Computed values

crystal; system; functional; remark; reactive adsorption energy from the gas (negative if exothermic) [eV]
MoO2Cl2 adsorbed on bare Mo(110); coverage 0.89 per nm², reacted: split into MoCl (on Mo), 2 × O (on Mo) and Cl (on Mo), 2 Mo-O and 1 Mo-Cl bonds opened; r²SCAN+rVV10; "this method missed its lab check; other products may be lower"; -5.89
Ga(NMe2)3 adsorbed on hydroxylated wurtzite ZnO(10-10), with 3.0 terminal OH, 3.0 bridging OH and 3.0 H2O per nm²; coverage 0.75 per nm², reacted: GaC6H19N3 (with H from the surface, on O); r²SCAN+rVV10; "not checked against measurements; counts from the monomer, though the vapour can be largely dimers; other products may be lower"; -2.41